Simulation summary

With HSEsol, we obtain for CuF2 (Pbca) (remark: not the ground state) a net magnetic moment of 0.3 μB per atom.